Simulation summary

DD-r2SCAN gives a W-for-In substitution complexed with a Zn-on-Ga antisite in ZnGaInO$_{4}$ (P2/m, no. 10) (cations ordered, energetically most favourable configuration at each charge) (remark: not checked against measurements) a trace of the relaxation volume tensor for q = +1, E$_{F}$ at the VBM of 3.5 Å^3 and a relaxation volume of the defect with charge +1, electron chemical potential at the CBM of 7.2 Å^3.
r2SCAN+rVV10 predicts that the reaction O-[C3H9Si]* + MoCl5 → O-MoCl4* + [C3H9Si]Cl at a full inhibitor layer of (dimethylamino)trimethylsilane (bound by SiMe3(NMe2) + H* → SiC3H9* + C2H7N; 2.7 per nm²) on amorphous WO$_{3}$ with 4.1 OH/nm² (model of the native oxide on W) (simulation cell cross-section 1.46 nm²) (remark: not checked against measurements; a surface atom is drawn up, over an unknown barrier; an unconfirmed saddle; one patch of a glass that a learned potential made) has a transition-state energy referenced to the reactants at infinite separation of 1.86 eV and a surface reaction barrier starting from the adsorbed state of 2.34 eV.
DFT (LDA) predicts that polar orthorhombic (Pca21) Hf0.5Zr0.5O2 with Ge on 6.25% of the cation sites ((001) film at -1% biaxial strain, one quasi-random Hf15Zr15Ge2O64 cell, lowest unconstrained path found for polarization reversal in 32 formula units) (remark: not checked against measurements) has an energy barrier for polarization reversal of 17.8 meV per formula unit.
r2SCAN+rVV10//rev-vdW-DF2 predicts that CH$_{3}$C(CH$_{3}$)O adsorbed on the N/Ti-terminated TiN(100) surface (remark: the same calculation in rev-vdW-DF2 missed its lab check on binding energies) has an adsorption free energy in the harmonic approximation at 200 °C and 10 Pa of 0.08 eV, an adsorption free energy in the harmonic approximation at 300 °C and 10 Pa of 0.37 eV and an adsorption free energy in the harmonic approximation at 400 °C and 10 Pa of 0.65 eV.
DFT-r2SCAN gives vacancy-mediated migration of Si in TaN (P$\bar{6}$m2, no. 187) (substitutional on the N site, paired with a N vacancy, chemical potentials limited by the elemental phases or spontaneous vacancy formation, competing compounds neglected) (remark: this method missed its lab check; may not be converged with the cell's size; diffusion in real samples may be far faster) an E$_{a}$ for diffusion, equilibrium c$_{v}$, Ta-rich of 6.60 eV and an E$_{a}$ for diffusion, equilibrium c$_{v}$, N-rich of 9.25 eV.
r2SCAN+rVV10//rev-vdW-DF2 predicts that Al(CH3CH(CH2)CH3)(acac) adsorbed on Al/Ni-terminated NiAl(110) (acac: acetylacetonate) (remark: the same calculation in rev-vdW-DF2 missed its lab check) has a formation energy referenced to solid Al and gas-phase CH$_{4}$, H$_{2}$O and H$_{2}$ of 5.38 eV.
rev-vdW-DF2 predicts that the dissociation of adsorbed CH$_{2}$NH$_{2}$ into adsorbed CHNH$_{2}$ and adsorbed H on the Ru/Si-terminated (110) surface of CsCl-type RuSi has a C-H bond length in the transition state (breaking bond) of 1.60 Å, a magnitude of the imaginary frequency at the transition state in the rigid-slab approximation of 805 cm^-1, a net QTAIM charge on the adsorbate in the transition state of -0.73 e and a ZPE(TS) − ZPE(reactant state) of -0.13 eV.
r2SCAN+rVV10 predicts that the band of the bend of OH bonded to two Hf (the lower in wavenumber of 2 such; 2 modes per cell) at the reacting site before the step O-H* + WF6 → O-WF5* + HF on hydroxylated m-HfO$_{2}$($\bar{1}$11) (2.3 terminal OH and 2.3 μ-OH per nm²) (supercell cross-section 1.3 nm²) (remark: such values missed their lab check in r2SCAN+rVV10) has a harmonic freq. (intensity-weighted avg.) of 936 cm^-1 and a harmonic vibrational frequency upon H-to-D isotopic substitution of 679 cm^-1.
HSE06 ΔSCF gives a Si atom (bonded to 3 O at 1.62 to 1.65 Å and 1 Si at 2.59 Å; 1.3 Å from the defect's centre; 1.2 Å into the amorphous SiO2 from the interface) at an O vacancy (charge 0; 0.7 Å into the amorphous SiO2 from the interface) in a stack of SiO$_{2}$ on the (001) surface of Si$_{0.75}$Ge$_{0.25}$ constrained in plane to the silicon lattice (remark: atoms' shifts narrowly missed their lab check; one small model of the interface; the alloy is an ordered stand-in; the frozen core made Si's shifts 12% too large in test molecules; includes this model's interface dipole) a ΔBE(Si 2p) vs. the interior average of defect-free Si$_{0.75}$Ge$_{0.25}$ of 2.93 eV.
PBEsol ΔSCF on r2SCAN geometries gives an Al atom (bonded to 12 Ti at 2.84 to 3.14 Å; 4.1 Å into the electrode from the electrode's outer plane) in a stack of non-crystalline HfO$_{2}$ confined between the (001) faces of two Ti$_{3}$AlC electrodes (remark: atoms' shifts narrowly missed their lab check; one small model of the interface; the stack's own moments are left out; the frozen core made Al's shifts 12% off in test molecules) an Al 2p core-level shift relative to the mean binding energy inside the electrode of 0.00 eV, an initial-state contribution to the Al 2p core-level shift relative to the mean line inside the electrode of 0.00 eV and an Al 2p ΔBE (screening contribution, vs. electrode-interior average) of 0.00 eV.
r2SCAN + Boltzmann transport with a constant mean free path predicts that Al$_{9}$Co$_{2}$Sr (P6/mmm, no. 191) (r2SCAN lattice parameters and atomic positions) (remark: not checked against measurements) has an orbital MR (B ⊥ I, Bλ = 100 T nm, three-axis average) of 0.83 %, an orbital MR (B ⊥ I, Bλ = 1000 T nm, three-axis average) of 23 %, a longitudinal orbital magnetoresistance Δρ/ρ at Bℓ = 100 T nm, averaged over three axes of 0.29 % and a longitudinal orbital magnetoresistance Δρ/ρ at Bℓ = 1000 T nm, averaged over three axes of 7.7 %.
transition-state theory on optB88-vdW//r2SCAN+rVV10 (no better than guessing on published processes) predicts that the initial uptake of MoOCl4 after the inhibitor acetylacetone (enol) (100 Pa; a layer with a one-molecule gap in each cell wherever it stays) on bare (100) face of TiN vs. amorphous SiO$_{2}$ with 4.1 OH per nm² (precursor gas at 10 Pa) (remark: r2SCAN+rVV10 missed its lab check on sticking probabilities; first steps on ideal surfaces, not a film's selectivity; one patch of a glass that a learned potential made; the slab has a lower form; this approach missed its lab check on selectivity; uptake on TiN(100) may be too high) has a lg of the uptake rate on TiN(100) relative to that on SiO$_{2}$, at 250 °C of 1.1 and a lg of the uptake rate on TiN(100) relative to that on SiO$_{2}$, at 400 °C of 1.9.
transition-state theory on HSE06-D3(BJ)//r2SCAN+rVV10 gives the reaction O-H* + SiMe(NMe2)3 → O-SiMe(NMe2)2* + HNMe2 (SiMe(NMe2)3 = tris(dimethylamino)(methyl)silane) on amorphous SiO$_{2}$ with 4.1×10¹⁴ OH/cm² (10 Pa gas pressure, 1.45 nm² cell) (remark: r2SCAN+rVV10 missed its lab check on sticking probabilities; one patch of a glass that a learned potential made; the slab has a lower form) an Arrhenius activation energy of the reaction from the adsorbed state at 250 °C of 0.93 eV, a log k (base 10, k in s⁻¹) for the surface reaction from the adsorbed state at 250 °C of 3.1, a lg(k$_{rev}$/s⁻¹), T = 250 °C of -1.8 and a lg of the reactive collision probability at the surface at 250 °C of -5.9.
DFT-r2SCAN predicts that S substituting for Al at the (211) twin boundary in θ-CuAl2 (substituting on the most compressed Al site, one solute atom per 0.74 nm²) (remark: not checked against measurements) has a segregation energy E$_{seg}$ (zero: solute substituting in bulk CuAl$_{2}$, negative: bound) of -0.02 eV.
detailed balance with unit sticking on optB88-vdW//rev-vdW-DF2 predicts that cyclo[CH2CH2CH2CH2CH2CH2] adsorbed on Si-terminated hexagonal MoSi2(10-11) (remark: the same calculation in rev-vdW-DF2 missed its lab check on binding energies) has a log10 k$_{des}$(200 °C) in s⁻¹ of 9.4, a log10 k$_{des}$(300 °C) in s⁻¹ of 10.3 and a log10 k$_{des}$(400 °C) in s⁻¹ of 11.0.
r2SCAN-D4//ωB97X-D3(BJ) gives the removal of one oxygen atom from an isolated NO$_{3}$ molecule to leave NO$_{2}$ (parent molecule: the neutral radical of the nitrato ligand) (remark: not checked against measurements) a bond dissociation energy at 0 K of 2.47 eV.